Computed values

## reaction of the OH⁻ anion with Sn(OH)F2–OSn(OH)3 (model compound for SnO2) that cleaves the Sn–O linkage in water, with 3 extra water molecules treated explicitly, 1 mol L⁻¹ etchant, via hydrolysis
r²SCAN-D4/SMD//B3LYP-D4 results
remark: this method missed its lab check; includes the metal's uptake of water; the metal may hold too few waters; forms with a further bridge, which can be much lower, were left out
ΔG of the reactant complex vs. separated reactants (25 °C): -222.1 kJ/mol
G(TS) − ΣG(isolated reactants) for Sn–O bond cleavage at 25 °C: -165.4 kJ/mol
relative Gibbs energy of the post-reaction complex (25 °C, separated reactants as zero): -178.1 kJ/mol

## the aqueous cleavage of the W-O bond of WO2(OH)-OWO2OH (a cluster model of WO3) by HBr, 3 further explicit waters, etchant at 1 mol/L, its parts already together, a path on which the metal first binds the new group
ωB97M-V/C-PCM//B3LYP-D4 results
remark: this method missed its lab check; includes the metal's uptake of water; the metal may hold too few waters; forms with a further bridge, which can be much lower, were left out
ΔG of the reactant complex vs. separated reactants (25 °C): -27.7 kJ/mol
G(TS1) − G(separated reactants) for W–Br formation at 25 °C: -54.0 kJ/mol
Gibbs free energy of the first intermediate (bond intact, new non-water ligand on the metal) relative to the separated reactants at 25 °C: -79.3 kJ/mol
relative Gibbs energy of TS2 (2 H transfers, 25 °C, separated reactants = 0): -14.5 kJ/mol
ΔG(IM2) relative to isolated reactants (bond unbroken, new metal-bound group other than H₂O, T = 25 °C): -61.0 kJ/mol
G(TS3, W-O breaking) − ΣG(isolated reactants) at 25 °C: -19.7 kJ/mol

## F⁻-mediated splitting of TaO(OH)2-OTaO(OH)2 (Ta2O5 model cluster) at its Ta–O bond under aqueous conditions, explicit solvation +1 H₂O, etchant 1 mol·L⁻¹, initial binding of the incoming group at the metal
ωB97M-V/SMD//B3LYP-D4 results
remark: this method missed its lab check; includes the metal's uptake of water; the metal may hold too few waters; with so few waters the separated reactants lie too high, so the etchant seems too reactive; forms with a further bridge, which can be much lower, were left out
ΔG of the reactant complex vs. separated reactants (25 °C): -42.0 kJ/mol
ΔG of the intermediate vs. separated reactants (bond intact, new ligand other than H2O on the metal, 25 °C): -103.5 kJ/mol
free energy of the second transition state (Ta–O bond breaking) relative to the isolated reactants at 25 °C: -56.6 kJ/mol
relative Gibbs energy of the post-reaction complex (25 °C, separated reactants as zero): -59.0 kJ/mol

## Ga-N bond breaking by H3PO4(aq) in GaN modeled as a GaCl2(H2O)-NH2 cluster, 1 M etchant, 3 more waters treated explicitly, bond from the metal to the incoming group forms first
LC-ωPBE-D3(BJ)/SMD//B3LYP-D4 results
remark: this method missed its lab check; includes the metal's uptake of water; the metal may hold too few waters
ΔG of the reactant complex vs. separated reactants (25 °C): 14.7 kJ/mol
ΔG of the intermediate vs. separated reactants (bond intact, new ligand other than H2O on the metal, 25 °C): -2.0 kJ/mol
free energy of the second transition state (Ga–N bond breaking) relative to the isolated reactants at 25 °C: 41.5 kJ/mol

## Si–F bond-breaking reaction of Si(OH)3-F with water in the aqueous phase, no extra explicit H2O, [etchant] = 1 M, associative mechanism
DLPNO-CCSD(T)/CBS//B3LYP-D4 plus ωB97M-V/SMD solvation results
remark: this method missed its lab check
ΔG of the reactant complex vs. separated reactants (25 °C): 6.5 kJ/mol
G(adduct intermediate) − G(separated reactants) at 25 °C: 42.4 kJ/mol
ΔG(TS2, Si–F cleavage + H transfer) vs. separated reactants at 25 °C: 142.2 kJ/mol
relative Gibbs energy of the post-reaction complex (25 °C, separated reactants as zero): 43.1 kJ/mol

## Ge-Si hydrolysis step in acidic wet etching of SiGe (modeled by the GeH2(OH)-SiH3 cluster) with aqueous H3O⁺, adduct-free direct pathway, 1 M etchant, 3 added explicit waters
LC-ωPBE-D3(BJ)/SMD//B3LYP-D4 results
remark: this method missed its lab check; probably too high, as the hydronium must stay beside the bond
ΔG of the reactant complex vs. separated reactants (25 °C): 20.0 kJ/mol
transition-state free energy at 25 °C for germanium–oxygen bond formation, germanium–silicon bond cleavage and 4 hydrogen transfers, referenced to infinitely separated reactants: 209.5 kJ/mol
relative Gibbs energy of the post-reaction complex (25 °C, separated reactants as zero): 8.4 kJ/mol

## SiH2(GeH3)-H cluster modelling SiGe, with its Si-H bond oxidized by H2O2 + HCl in aqueous solution, 3 additional explicit water molecules, 1 M preassociated etchant, single-step oxidation
ωB97M-V/SMD//B3LYP-D4 results
remark: this method missed its lab check
ΔG of the reactant complex vs. separated reactants (25 °C): 30.0 kJ/mol
relative Gibbs energy of the post-reaction complex (25 °C, separated reactants as zero): -402.8 kJ/mol

## aqueous Si–Ge oxidation reaction between H2O2 and the Si(GeH3)(OH)2–GeH3 molecular cluster model of SiGe, microsolvated by 6 additional H2O, c(etchant) = 1 mol/L, oxidation in multiple steps
r²SCAN-D4/SMD//B3LYP-D4 results
remark: this method missed its lab check
ΔG of the reactant complex vs. separated reactants (25 °C): 6.4 kJ/mol
ΔG at 25 °C from the separated reactants to the first transition state (Si–O bond formation with hydrogen transfer): 54.3 kJ/mol
G(adduct intermediate) − G(separated reactants) at 25 °C: 42.2 kJ/mol
Gibbs energy of the second transition state relative to the separated reactants, Ge-O forms, Si-Ge breaks, O-O breaks and 2 H transfers, 25 °C: 31.7 kJ/mol
relative Gibbs energy of the post-reaction complex (25 °C, separated reactants as zero): -451.9 kJ/mol

## aqueous-phase Si–N bond breaking by H3PO4 in silicon nitride modeled by the Si(OH)3-NH2 cluster, no extra explicit H2O, [etchant] = 1 M, associative mechanism
PBE0-D3(BJ)/SMD//B3LYP-D4 results
remark: this method missed its lab check
ΔG of the reactant complex vs. separated reactants (25 °C): -24.2 kJ/mol
G(TS1) − G(separated reactants) for Si–O formation at 25 °C: -13.1 kJ/mol
G(adduct intermediate) − G(separated reactants) at 25 °C: -43.0 kJ/mol
free energy of the second transition state (Si–N bond breaking) relative to the isolated reactants at 25 °C: -18.7 kJ/mol
relative Gibbs energy of the post-reaction complex (25 °C, separated reactants as zero): -86.6 kJ/mol

## Si-Si bond-breaking attack of HF2⁻(aq) on the SiH(SiH3)2-SiH3 cluster model of silicon, +1 explicit H2O, [etchant] = 1 M, associative route
PBE0-D3(BJ)/SMD//B3LYP-D4 results
remark: this method missed its lab check; with so few waters the separated reactants lie too high, so the etchant seems too reactive
ΔG of the reactant complex vs. separated reactants (25 °C): 36.3 kJ/mol
G(TS1) − G(separated reactants) for Si–F formation at 25 °C: 73.9 kJ/mol
Gibbs free energy at 25 °C of adduct intermediate Int1 referenced to the infinitely separated reactants: 68.6 kJ/mol
relative free energy of the bond-cleaved second intermediate bearing a new group on its center (25 °C, sum of isolated reactants set to zero): 108.6 kJ/mol
relative Gibbs energy of the post-reaction complex (25 °C, separated reactants as zero): -18.0 kJ/mol

## Si-N bond-breaking reaction in wet etching of silicon nitride by aqueous H3PO4 plus H3O⁺ (cluster model Si(NH2)(OH)2-NH2), 3 extra explicit H2O, [preassociated etchant] = 1 M, associative mechanism
r²SCAN-D4/SMD//B3LYP-D4 results
remark: this method missed its lab check
ΔG of the reactant complex vs. separated reactants (25 °C): -25.5 kJ/mol
G(TS1) − G(separated reactants) for Si–O formation at 25 °C: -20.1 kJ/mol
G(adduct intermediate) − G(separated reactants) at 25 °C: -86.6 kJ/mol
ΔG(TS2, Si–N cleavage + H transfer) vs. separated reactants at 25 °C: -53.1 kJ/mol
relative Gibbs energy of the post-reaction complex (25 °C, separated reactants as zero): -136.2 kJ/mol

## NH2O⁻-induced Si–Si bond breaking in water at a Si(OH)2-Si edge position of the H-passivated Si10 cage mimicking Si(100), explicit solvation by 3 further H2O, 1 mol dm⁻³ etchant, by an associative mechanism
ωB97M-V/SMD//B3LYP-D4 results
remark: this method missed its lab check
ΔG of the reactant complex vs. separated reactants (25 °C): -32.1 kJ/mol
G(TS1) − G(separated reactants) for Si–O formation at 25 °C: 11.6 kJ/mol
Gibbs free energy at 25 °C of adduct intermediate Int1 referenced to the infinitely separated reactants: -14.1 kJ/mol
relative free energy of the bond-cleaved second intermediate bearing a new group on its center (25 °C, sum of isolated reactants set to zero): -44.4 kJ/mol
Gibbs free energy of TS3 (H transfer) relative to the separated reactants at 25 °C: -15.4 kJ/mol
relative Gibbs energy of the post-reaction complex (25 °C, separated reactants as zero): -105.1 kJ/mol

## aqueous oxidation of the Si-H bond of Si(OSiH3)2(SiH3)-H (a cluster model of silicon's native oxide) by H2O2 with F⁻, extra explicit H2O: 3, etchant: 1 M and preassociated, oxidation: multistep
ωB97M-V/C-PCM//B3LYP-D4 results
remark: this method missed its lab check
ΔG of the reactant complex vs. separated reactants (25 °C): 39.8 kJ/mol
ΔG at 25 °C from the separated reactants to the first transition state (Si–O bond formation with hydrogen transfer): 50.3 kJ/mol
G(adduct intermediate) − G(separated reactants) at 25 °C: 36.5 kJ/mol
ΔG(25 °C) for separated reactants → TS2 (Si–H and O–O cleavage with H–O formation and H transfer): 85.0 kJ/mol
relative Gibbs energy of the post-reaction complex (25 °C, separated reactants as zero): -433.2 kJ/mol

## aqueous cleavage of the Sn-O bond of Sn(CH3)(OH)2-OSn(OH)2CH3 (a cluster model of a tin-oxo resist) by H2O2 (keeping its O-O bond), 1 M etchant, 3 more waters treated explicitly, bond from the metal to the incoming group forms first
r²SCAN-D4/SMD//B3LYP-D4 results
remark: this method missed its lab check; includes the metal's uptake of water; the metal may hold too few waters; forms with a further bridge, which can be much lower, were left out
ΔG of the reactant complex vs. separated reactants (25 °C): -26.6 kJ/mol
G(TS1) − G(separated reactants) for Sn–O formation at 25 °C: -14.0 kJ/mol
Gibbs free energy of the first intermediate (bond intact, new non-water ligand on the metal) relative to the separated reactants at 25 °C: -27.2 kJ/mol
relative Gibbs energy of TS2 (hydrogen transfer, 25 °C, separated reactants as zero): -24.7 kJ/mol
ΔG(IM2) relative to isolated reactants (bond unbroken, new metal-bound group other than H₂O, T = 25 °C): -28.9 kJ/mol
G(TS3, Sn-O breaking) − ΣG(isolated reactants) at 25 °C: -11.4 kJ/mol

## wet-etch step in which aqueous HF2⁻ and NH4⁺ together break the Si-N bond of the SiCN model Si(CH3)2(NH2)-NHSiH3, 3 extra explicit H2O, [preassociated etchant] = 1 M, associative mechanism
LC-ωPBE-D3(BJ)/SMD//B3LYP-D4 results
remark: this method missed its lab check
ΔG of the reactant complex vs. separated reactants (25 °C): 0.0 kJ/mol
G(TS1) − G(separated reactants) for Si–F formation at 25 °C: 25.4 kJ/mol
Gibbs free energy at 25 °C of adduct intermediate Int1 referenced to the infinitely separated reactants: -15.2 kJ/mol
ΔG(IM2) relative to isolated reactants (adduct, T = 25 °C): 13.0 kJ/mol
G(TS3, Si-N breaking) − ΣG(isolated reactants) at 25 °C: 20.8 kJ/mol
relative Gibbs energy of the post-reaction complex (25 °C, separated reactants as zero): -9.2 kJ/mol

## aqueous scission of the silicon–oxygen bond in Si(OSiH3)(OH)2-OH (a molecular model for SiO2) by H3PO4 in the presence of H3O⁺, 3 extra explicit H2O, [preassociated etchant] = 1 M, associative mechanism
PBE0-D3(BJ)/SMD//B3LYP-D4 results
remark: this method missed its lab check
ΔG of the reactant complex vs. separated reactants (25 °C): 18.1 kJ/mol
G(TS1) − ΣG(isolated reactants) at 25 °C (Si–O bond formation and 2 H transfers): 68.3 kJ/mol
Gibbs free energy at 25 °C of adduct intermediate Int1 referenced to the infinitely separated reactants: 46.1 kJ/mol
ΔG(IM2) relative to isolated reactants (adduct, T = 25 °C): 47.7 kJ/mol
free energy of the second transition state (Si–O bond breaking) relative to the isolated reactants at 25 °C: 55.7 kJ/mol
relative Gibbs energy of the post-reaction complex (25 °C, separated reactants as zero): 18.7 kJ/mol